* PrMoO4Br(001) surface in P-1, top layer Br, then O: DFT-r2SCAN surface energy per unit area 0.5 J m⁻²
* Li-In compound Li3In2 in R-3m, (0001) slab, top layer half a plane of Li, then Li and In: DFT-r2SCAN surface energy per unit area 0.6 J m⁻²
* antiperovskite Y3SnC(110) surface, top layer half a plane of Y, then YSnC: DFT-r2SCAN surface energy per unit area 1.3 J m⁻²
* C20H28N4NiO14(001) surface in P-1, top layer H, then H (out of CHO), HN (out of H2N), H (out of H2N), C, CO (out of CHO), H, H and C: r²SCAN+rVV10 surface energy per unit area 0.3 J m⁻²
* V10Si6C(10-10) surface in P-31m, top layer 2 Si, then 2 V: DFT-r2SCAN surface energy per unit area 2.5 J m⁻²
* Sc2MgSi2 (scandium magnesium silicide) in P4/mbm, (201) slab, top layer Si, then Sc: DFT-r2SCAN surface energy per unit area 1.4 J m⁻²
* perovskite-type CeRh3B(110) surface, top layer half a plane of Rh, then CeRhB: DFT-r2SCAN surface energy per unit area 1.9 J m⁻²
* K3NdV2O8 (potassium neodymium vanadium oxide) in P2_1/m, (001) slab, top layer O (out of KVO2), then KVO (out of KVO2) and 2 O: DFT-r2SCAN surface energy per unit area 0.7 J m⁻²
* Sb2AsS2(20-1) surface in C2/m, top layer Sb, then SbAsS: r²SCAN+rVV10 surface energy per unit area 0.3 J m⁻²
* NbCrSi (niobium chromium silicide) in P-62m, (10-10) slab, top layer Nb, then Si: DFT-r2SCAN surface energy per unit area 2.8 J m⁻²
* V5Te8 (vanadium telluride) in C2/m, (001) slab, top layer half a plane of V, then Te: r²SCAN+rVV10 surface energy per unit area 0.7 J m⁻²
* Ni4Sn3Sb (nickel tin antimonide) in Pmm2, (010) slab, top layer half a plane of SnSb, then 2 Ni: DFT-r2SCAN surface energy per unit area 1.7 J m⁻²
* NiSeO3 (nickel(II) selenite) in Pnma, (100) slab, top layer 2 O, then O: r²SCAN+U surface energy per unit area 0.7 J m⁻²
* Na2Pr4O2Cl9(10-1) surface in P2_1/m, top layer 2 Cl, then Cl: DFT-r2SCAN surface energy per unit area 0.2 J m⁻²
* ZnRuO4 (zinc ruthenium oxide) in P2/c, (110) slab, top layer O, then O: DFT-r2SCAN surface energy per unit area 0.7 J m⁻²
* Rb3Mn2Cl7 (rubidium manganese chloride) in I4/mmm, (101) slab, top layer half a plane of Cl, then MnCl, Cl and Rb: r²SCAN+U+rVV10 surface energy per unit area 0.3 J m⁻²
* BaNdInO4 (barium neodymium indium oxide) in P2_1/c, (10-1) slab, top layer O, then O and BaInO: DFT-r2SCAN surface energy per unit area 1.2 J m⁻²
* Ba2P6O17 in P21, (001) surface, ending in half a plane of O over O, half a plane of P, O, O, half a plane of O and O: DFT-r2SCAN surface energy per unit area 0.5 J m⁻²
* Ni-Pt-Sn compound Ni3Pt4Sn in I4/mmm, (101) slab, top layer half a plane of Ni, then Pt: DFT-r2SCAN surface energy per unit area 1.9 J m⁻²
* CoNiAl2 in P4/mmm, (100) surface, ending in half a plane of Al over CoNi: DFT-r2SCAN surface energy per unit area 2.8 J m⁻²
* V4SiSe4S4(100) surface in F-43m, top layer 2 Se, then 2 S: DFT-r2SCAN surface energy per unit area 0.3 J m⁻²
* TmNiB4 in Pbam, (211) surface, ending in TmNiB4 over TmNiB4: DFT-r2SCAN surface energy per unit area 2.0 J m⁻²
* Cu3Si in I4/mmm, (101) surface, ending in half a plane of Si over Cu: DFT-r2SCAN surface energy per unit area 1.5 J m⁻²
* C14H28Cu2O20(011) surface in P-1, top layer H (out of H3O2), then half a plane of O, 2 H (out of H4O), H, H2O (out of H4O), half a plane of O, CuO, O, H, H2O2 (out of H3O2) and H: r²SCAN+rVV10 surface energy per unit area 0.2 J m⁻²